First-principles data

Q: What does PBEsol give for monoclinic CsAgTeS$_{3}$ (P2$_{1}$/c)?
A: The calculated minimum direct band gap is 1.586 eV.

Q: What does HISS give for the orthorhombic Y$_{6}$PdCu$_{5}$(010) surface (Cmmm) (21.8 Å film)?
A: The electronic density of states near the Fermi level (within about 0.2 eV) is 0.549 states/eV per atom.

Q: What does HSE06 give for triclinic CuNi$_{3}$V$_{4}$O$_{14}$ (P1)?
A: The calculated band gap is 3.1 eV.

Task: estimate the HSE06 result for rhombohedral NaAlSn$_{2}$O$_{6}$ (R3).
Answer: volume 11 Å^3/atom

Q: What does PET-MAD-S 1.6+D3(BJ) (machine-learned potential) give for rhombohedral InGaSTe (R3m) (remark: without LO-TO splitting)?
A: The highest-frequency Γ mode without LO–TO splitting is 278 cm-1.

Task: estimate the mBEEF result for the Ta$_{\mathrm{Sn}}$ defect in Ruddlesden–Popper Ba$_{3}$Sn$_{2}$O$_{7}$ (1 in 4) (remark: doubtful: it includes the strain energy of another functional's geometry).
Answer: substitution energy E$_{sub}$ -3.0 eV

Q: What does PBEsol give for La4Zn4SiGe3 (Imm2)?
A: The formation energy per atom is -0.7 eV/atom.

Q: What does r2SCAN+rVV10 give for the Sn$_{\mathrm{Al}}$ defect in orthorhombic YPd$_{5}$Al$_{2}$ (Fmmm) (1 in 8)?
A: The substitution energy E$_{sub}$ is 1.4 eV.